First-principles data

According to r2SCAN+rVV10, the reaction HfCl4 → HfCl3* + Cl* on (0001) facet of hexagonal La2O3 bearing 10.0 hydroxyl (OH) groups per square nanometer (simulation cell cross-section 1.20 nm²) (remark: other bonds change too; the slab has a lower form; the surface has many forms, and lower ones may exist) has a q_Bader of the reacting La atom at the transition state of 2.14 e, a q_Bader of the reacting O atom at the transition state of -1.33 e, a q_Bader of the reacting Hf atom at the transition state of 2.62 e and a q_Bader of the reacting Cl atom at the transition state of -0.76 e.